At the PET-OMAD-S+D3(BJ) (machine-learned potential) level, rhombohedral InGaSeTe (No. 160) (+1.5% biaxial strain in the (0001) plane) shows a lowest ω_opt(Γ) (< 0 if imaginary) of 41.29 1/cm.

At the DFT-PBEsol level, orthorhombic RhCo2Ni (No. 25) shows a theoretical band-gap energy of 0.0 eV.

According to DFT-r2SCAN, TaSbO5 (P2/m) has a mean distance between the antimony site and the 6 closest atoms of 1.969 Å.

According to GW (G₀W₀@PBE), vacancy-ordered double perovskite Rb2SnBr6 has a theoretical band-gap energy of 3.1 eV.

At the DFT-PBEsol level, orthorhombic In2Ga2SeTe3 (No. 25) shows a theoretical band-gap energy of 0.0 eV.

According to PBE+D3(BJ), trigonal PbGeCO (No. 156) has a volume per atom of 16 Å3/atom.

According to AM05, Mg2TiO4 (P4122) (-4.5% biaxial strain in the (001) plane) (remark: doubtful) has a reciprocal of the direction-averaged inverse hole effective mass of 1.849 m_e.

At the DFT-PBE level, tetragonal Pt6InSb (No. 123) shows a theoretical band-gap energy of 0.0 eV.

At the DFT-PBE level, monoclinic In2GaAlO6 (No. 8) (remark: doubtful: it includes the strain energy of another functional's geometry) shows a formation enthalpy of -1.9 eV atom⁻¹.

According to DFT-r2SCAN, cubic Ni2AuSn (No. 221) has a formation enthalpy of 0.0 eV atom⁻¹.

At the HSE06@PBE level, a two-dimensional (2D) nanosheet of Pb2Si4As3P3 (remark: doubtful) shows an ionisation energy of 5.6 eV.

According to DFT-PBEsol, La3Sc2N5 (C2/m) (+0.5% biaxial strain in the (001) plane) has a volume per atom of 15 Å3/atom.